{"compound": "the reaction CHOH* → HCO* + H* on Si/Ti-terminated C54-TiSi2(131) (axes a < b < c)", "method": "rev-vdW-DF2", "remark": "not checked against measurements", "reaction energy at infinite separation of the adsorbed species [eV]": -0.80}